Q: What does HSE06 on r2SCAN geometries give for an O atom (bonded to 2 In and 2 Zn; 3.98 Å from the defect) at interstitial H (charge -1; as a hydroxyl; nearest metals Zn at 2.4 Å, Zn at 2.5 Å, Ga at 2.5 Å, Ga at 2.5 Å and In at 2.8 Å) in amorphous InGaZnO4 (remark: such values missed their lab check; a learned potential made the glass; metals trap two of the electrons, and in HSE06 such forms are almost never as stable as charge +1)?
A: The oxygen-17 quadrupolar coupling C_Q is 3.64 MHz.